Simulation summary

[DFT-r2SCAN] Si monovacancy near the interface between Si₄O₅N₂ and Si(001), d = 3.4 Å into Si from interface 1, 4 bonded Si neighbours (remark: one site in one model; a nearby site is lower; a lower state of another sort isn't counted; a broken-symmetry spin state; the same calculation in HSE06 missed its lab check): ε(0/-1) − E_VBM, Si = 0.53 eV